First-principles data

We ran r²SCAN on YAgGa2Al in I-4m2 and found that its reflectance (450 nm) is 54 %, its reflectance (550 nm) is 52 %, its reflectance (633 nm) is 55 % and its reflectance (650 nm) is 56 %.

We ran r²SCAN on γ′-Fe₃NPd and found that its elastic constant (C11) is 256 GPa, its elastic constant (C12) is 181 GPa and its elastic constant (C44) is 54.9 GPa.

When Y6Mg2C in C2/m is calculated with r²SCAN, the nearest neighbours (Y–C) is 2.44 Å and the nearest neighbours (Y–Mg) is 3.24 Å.

When the holmium platinum fluoride HoPtF₇ in P2₁/c, No. 14 is calculated with r²SCAN, the mean Bader charge (Ho) is 2.43 e, the mean Bader charge (Pt) is 2.11 e and the mean Bader charge (F) is -0.65 e.

When the barium neodymium beryllium oxide BaNd₂BeO₅ in P2₁/c, No. 14 is calculated with r²SCAN, the field gradient Vzz (Ba) is 8.92 ×10²¹ V/m², the field gradient's asymmetry (Ba) is 0.43, the quadrupole coupling size (Ba) is 50.9 MHz, the highest NQR line (Ba) is 26.2 MHz, the field gradient Vzz (Be) is 0.185 ×10²¹ V/m² and the field gradient's asymmetry (Be) is 0.84.

We ran r²SCAN on the rhodium platinum germanide Rh₂PtGe in Cmcm, No. 63 and found that its nearest neighbours (Rh–Ge) is 2.47 Å and its nearest neighbours (Pt–Ge) is 2.63 Å.

We ran r2SCAN+rVV10 on the strontium tin selenide Sr₂SnSe₃ in C2/c, No. 15 and found that its energy above hull is 34 meV/atom, its cohesive energy is 4.29 eV/atom, its density is 4.96 g/cm³ and its formation energy with spin-orbit coupling is -1.712 eV/atom.

We ran r²SCAN on intermetallic Ti₂CoGa₃ in P6₃/mmc, No. 194 and found that its computed band gap is 0.00 eV.

We ran r²SCAN on intermetallic Hf₅MnRu₄ in P4/mmm, No. 123 and found that its states at the Fermi level is 0.31 per eV per atom.

When NbOF3 in P212121 is calculated with r2SCAN shifted to the HSE06 gap, the refractive index at long wavelengths is 1.79, the electronic permittivity is 3.21, the refractive index at 589 nm is 1.82, the birefringence at long wavelengths is 0.082, the birefringence at 589 nm is 0.096 and the Abbe number is 33.

We ran r²SCAN on intermetallic La₂RhAu₃Sn₄ in P-4m2, No. 115 and found that its permittivity at 633 nm (ε1) is -1.5 and its permittivity at 633 nm (ε2) is 18.

We ran r2SCAN shifted to the HSE06 gap on MgZnPbAs2 in P3m1 and found that its refractive index at long wavelengths is 4.26, its electronic permittivity is 18.1, its refractive index at 589 nm is 5.38, its birefringence at long wavelengths is 0.079, its birefringence at 589 nm is 0.039 and its onset of direct absorption at 1 per μm is 1.06 eV.